Calculated properties

Sr2TiPtO6 in I4/m, Bi substituting for Pt, 1 in 4 / MACE-MPA-0 (machine-learned potential) / substitution energy -0.4 eV